DFT results

## O–Si(IV)–O jump of oxygen in a-SiO2 (model A, site 134, ∠Si–O–Si = 171°, 138°)
DFT-HSE06 results
hop reaction energy (E_FS − E_IS): -0.00684 eV
diffusion barrier: 1.88 eV